CaAgAsO4 in Cmcm by r2SCAN → bulk modulus 96 GPa
Au₃SrSi in No. 129 by r2SCAN → bulk modulus 88 GPa
Pt₂Te in No. 194 by r2SCAN → bulk modulus 162 GPa
Ti3Zn3C in Fd-3m by r2SCAN → bulk modulus 140 GPa
LiScO₂ (lithium scandate) in No. 194 by r2SCAN → bulk modulus 119 GPa
SrFe₂P₄O₁₄ in No. 2 by r²SCAN+U → bulk modulus 76 GPa
NaGeSbO₅ in No. 15 by r2SCAN → bulk modulus 104 GPa
Zn₅Mn₃ in No. 65 by r2SCAN → bulk modulus 91 GPa